Calculated properties

* monoclinic ZrO₂, Nb_Zr-Hᵢ, charge +1, spin 1/2, about C1 symmetry, nucleus: O with 1 Nb at 2.08 Å and 3 Zr at 2.17 to 2.27 Å, 2.08 Å from the atom with the most spin: PBEsol on HSE06 geometries ¹⁷O isotropic hyperfine coupling constant 0.81 MHz, ¹⁷O anisotropic HFCC A_aniso (A∥ = A_iso + 2A_aniso) -6.78 MHz, ¹⁷O quadrupole coupling constant -1.30 MHz, site spin magnetisation (Voronoi-cell integration) 0.055 electrons
* ordered Mg₀.₂₅Zn₀.₇₅Se (P-43m), Ca_Mg, ordered compound, μi set to the pure elements: r²SCAN with HSE06 band edges (remark: not checked against measurements) defect formation energy at mid-gap -0.52 eV, defect charge state q (EF at midgap) 0.00 e
* OsAl (Pm-3m), Ru_Al: RPBE on r²SCAN geometries (remark: not checked against measurements) heat of solution of ruthenium (references: bulk Ru and bulk Al) 1.85 eV
* ordered Ga₀.₂₅Al₀.₇₅P (P-43m), Mn_Al, ordered alloy, under the most favorable growth conditions for the defect, Δμ_Mn = -0.71 eV and Δμ_Al = -0.98 eV relative to the elemental phases: r²SCAN with HSE06 band edges (remark: the defect may not keep this charge in a larger cell; not checked against measurements) formation energy E_f of the defect with charge -2 for a Fermi level at the top of the valence band 5.15 eV
* an extra O atom in amorphous Pd80Si20, in one cell, at the highest saddle of the easiest endless path, with nearby atoms Pd 2.13, Pd 2.15, Pd 2.24, Pd 2.24, Pd 2.61, Pd 2.64 Å away: r²SCAN (remark: a learned potential made the glass) magnitude of the imaginary mode of O in a rigid host, lowest of three modes 102 cm⁻¹, partial-Hessian vibrational frequency (only the O atom displaced, middle of three modes) 323 cm⁻¹, highest of the three local vibrational mode (LVM) frequencies of O in the frozen host 362 cm⁻¹
* hydroxylated α-Al₂O₃(0001) (5.1 nm⁻² terminal OH, 5.1 nm⁻² bridging OH), etch step *Al + *OH + HCl(g) → *Al-Cl + H2O(g) (HCl turning OH into H2O), 1.37 nm² surface cell: RPBE//r²SCAN+rVV10 (remark: not checked against measurements; a barrierless path may exist; a higher saddle may lie on the way; the saddle covers only a later part of the step) ΔE‡ relative to the initial state of the path 0.05 eV, transition-state energy relative to the separated reactants -0.10 eV, effective barrier (largest energy rise from an earlier to a later state along the pathway, including desorption) 0.13 eV
* (2×1)-reconstructed Si(100) surface with each dimer atom capped by a single H, band of the Si-H stretch of SiH bonded to three Si (one mode per cell) at the reacting site before the step Si-H* + B2H6 → Si-B2H5* + H2, cell area 1.2 nm²: GGA-PBEsol ⟨d⟩ of the stretching bonds 1.506 Å
* gaseous FeCp2, name: bis(cyclopentadienyl)iron: binary-encounter-Bethe (BEB) theory on Hartree-Fock orbitals with an ωB97M-V threshold (remark: not checked against measurements; its ionization threshold is unsure) peak total electron-impact ionisation cross-section 25.6 Å², electron energy at the ionization cross section maximum 78 eV
* bare (010) β-Ga₂O₃, surface O atom (bonded to 2 Ga, and to Si of the adsorbate; 0.9 Å above the adsorbate-free surface's top heavy atom) beside reacted SiHMe3 (split into C3H9Si (on O) and H (on Ga)), adsorbed at a surface density of 0.73 × 10¹⁴ per cm²: r²SCAN+rVV10 (remark: the surface is metastable, as it has a lower form; other products may be lower) shortest O-Ga bond distance 1.92 Å, O-Ga bond length (max) 1.97 Å, length of the O-Si bond to the adsorbed species 1.70 Å
* HfF₄(-111), reaction Hf* + 4 F* + 3 SiCl4(g) → Hf vacancy + HfFCl3(g) + 3 SiFCl3(g) at a top Hf atom (originally bonded to 6 F), 1.78 nm² surface cell: RPBE//r²SCAN+rVV10 (remark: r2SCAN+rVV10 missed its lab check on which materials etch) overall ΔE per removed atom 0.44 eV
* amorphous indium-gallium oxide (1:2 In:Ga), Ga atom (bonded to 4 O; to 5 O without the defect; 2.30 Å from the defect) at an O vacancy with one H 4.3 Å away (charge +1; as H on metal; the missing O was bonded to 1 In and 2 Ga; the metals nearest to the vacant site are Ga at 1.9 Å, In at 2.0 Å, Ga at 2.3 Å, In at 2.9 Å and Ga at 3.5 Å): LAK on r²SCAN geometries (remark: such values missed their lab check; a learned potential made the glass) ⁷¹Ga C_Q 29.5 MHz
* indium substituting for hafnium near the interface of amorphous HfO₂ on amorphous In₂O₃, site in the amorphous HfO₂ film, 2.2 Å off interface 1, CN = 6 (O): r²SCAN (remark: one site in one model; a metastable level in HSE06; involves a charge at which the stack's own anions bond to each other; the same calculation in HSE06 missed its lab check) Fermi level above the amorphous In₂O₃ VBM at which charge states +1 and 0 have equal formation energy 0.78 eV